Calculated properties

With r²SCAN, we obtain for Hf2CoB2 in P4/mbm a volume-normalised absorption cross-section of a small spherical particle in water over 400–700 nm of 11 μm²/μm³ and a volume-normalised absorption cross-section of a small spherical particle in water over 700–1350 nm of 6.1 μm²/μm³.
With r²SCAN, we obtain for YGa2Al in No. 123 a volume-normalised absorption cross-section of a small spherical particle in water over 400–700 nm of 9.4 μm²/μm³ and a volume-normalised absorption cross-section of a small spherical particle in water over 700–1350 nm of 4.3 μm²/μm³.
Calculations on CsCr3F9 in P6/mmm with r2SCAN+U yield a volume-normalised absorption cross-section of a small spherical particle in water over 400–700 nm of 0.96 μm²/μm³ and a volume-normalised absorption cross-section of a small spherical particle in water over 700–1350 nm of 22 μm²/μm³.
With r²SCAN, we obtain for NaCl-type americium monosulfide a volume-normalised absorption cross-section of a small spherical particle in water over 400–700 nm of 20 μm²/μm³ and a volume-normalised absorption cross-section of a small spherical particle in water over 700–1350 nm of 9.1 μm²/μm³.